Simulation summary

r2SCAN meta-GGA gives an As dangling bond (backed by one Al, one Ga and one In) near the interface of Al2O3 on As-terminated In0.5Ga0.5As(001) (1.1 Å into the In0.5Ga0.5As from interface 1, the upper As-terminated (001) face of In0.5Ga0.5As against Al2O3, total charge -1, reaction: As-H + H in a bond of the channel → bare As + H2) (remark: one path at one site in one model; the bonds that change differ from those named; the H2 is bound to the site; the end is hardly a minimum; not checked against measurements) an energy of the final state relative to the neutral dangling bond alone, H2 in the gas and an electron at the conduction edge of In0.5Ga0.5As of 0.68 eV.